Task: estimate the HSE06 result for a sodium-for-strontium substitution in monoclinic strontium zinc fluoride (SrZnF5) (C2/c) (1-in-4 replacement) (remark: doubtful: the average over energy may be far from the value at the Fermi level itself, and can even change the other way).
Answer: N(E) within ~0.4 eV of E_F 0.387 states/eV per atom

Q: What does WC give for a (0001)-oriented surface of rhombohedral Ti-Mo compound Ti3Mo2 (R-3m) (t_film = 13.7 Å) (remark: doubtful: it includes the strain energy of another functional's geometry)?
A: The E_surf is 2.6 J/m².

Task: estimate the r²SCAN+D3(BJ) result for tetragonal BaH5O3Cl (P4/nmm).
Answer: a-axis length 4.491 angstrom and c lattice constant 11.36 angstrom

Q: What does rVV10 give for rhombohedral titanium tungsten carbide (Ti2WC2) (R3m)?
A: The N(E) within ~0.4 eV of E_F is 0.350 states/eV per atom.